Simulation summary

Compound; Case; Functional; Remark; log10 of the reactive uptake coefficient at 300 °C, excluding site blocking by the layer
H transfer from adsorbed CH₃OH to the surface, leaving adsorbed CH₃O, on Rh(111) already bearing 1.9 MeCp ligands per square nanometer; surface cell area 1.57 nm²; harmonic transition-state theory on rev-vdW-DF2; "this method missed its lab check on clean surfaces' barriers; any barrier to entering the layer is left out"; -3.2
reaction Ru(CH2CHCHCH2)(PhEt)* → Ru(CH2CHCHCH2)* + PhEt* on Ru(10-15) precovered with 5.9 NH per nm²; 1.69 nm² cell, PhEt: ethylbenzene; harmonic transition-state theory on r²SCAN+rVV10//rev-vdW-DF2; "the same calculation in rev-vdW-DF2 missed its lab check on clean surfaces' barriers; the barrier may be far too high, as the path may not begin at the reactant's lowest pose; the layer rearranges into a higher form than its reference, and a lower one may exist; the search may have missed a lower arrangement of the layer; may be too fast, as any rise to the separated fragments isn't counted"; 0.0
reaction Ir(C2H4)2(acac)* → Ir(C2H4)(acac)* + C2H4* on Ir(111) precovered with 5.0 C2H5 per nm²; 1.61 nm² cell, acac: acetylacetonate; harmonic transition-state theory on r²SCAN+rVV10//rev-vdW-DF2; "the same calculation in rev-vdW-DF2 missed its lab check on clean surfaces' barriers; any barrier to entering the layer is left out; DFT didn't follow the whole path; may be too fast, as any rise to the separated fragments isn't counted"; -11.9
reaction MoCp2Cl2* → MoCpCl2* + (Cp)* on Mo(110) precovered with 1.7 (Cp) per nm²; surface cell area 1.75 nm²; harmonic transition-state theory on rev-vdW-DF2; "this method missed its lab check on clean surfaces' barriers; the path may rise further; any barrier to entering the layer is left out; only an estimate, as no saddle converged; may be too fast, as any rise to the separated fragments isn't counted"; 0.0